First-principles data

Task: estimate the DFT (r2SCAN) result for Mn4FeIr3 (I4/mmm).
Answer: lowest optical phonon frequency at Γ (imaginary shown as negative) 108.9 cm^-1

Q: What does MACE-MPA-0 (machine-learned potential) give for NaBiSn2O6 (C2/m, no. 12)?
A: The lowest optical phonon frequency at Γ (imaginary shown as negative) is -73.99 cm^-1.

Task: estimate the MACE-MPA-0 (machine-learned potential) result for Au6Si2O7 (C2/m, no. 12).
Answer: lowest optical phonon frequency at Γ (imaginary shown as negative) -26.60 cm^-1

Task: estimate the PET-MAD-S 1.6 (machine-learned potential) result for AgLaPt2Al2 (P-3m1, no. 164).
Answer: lowest optical phonon frequency at Γ (imaginary shown as negative) 73.69 cm^-1

Q: What does DFT (PBEsol) give for MnAuCoGe (F-43m, no. 216)?
A: The lowest optical phonon frequency at Γ (imaginary shown as negative) is 77.57 cm^-1.

Q: What does DFT (r2SCAN) give for Cs2U2O7 (C2/m, no. 12)?
A: The lowest optical phonon frequency at Γ (imaginary shown as negative) is 43.03 cm^-1, the direction-averaged optical dielectric constant is 3.708 and the static refractive index n(0) averaged over directions is 1.926.

Task: estimate the PET-OMat-S (machine-learned potential) result for CoCu3 (Pm-3m, no. 221).
Answer: lowest optical phonon frequency at Γ (imaginary shown as negative) 167.2 cm^-1

Q: What does PET-OMat-S (machine-learned potential) give for CsZn4N2As (P4/mmm, no. 123)?
A: The lowest optical phonon frequency at Γ (imaginary shown as negative) is -26.68 cm^-1.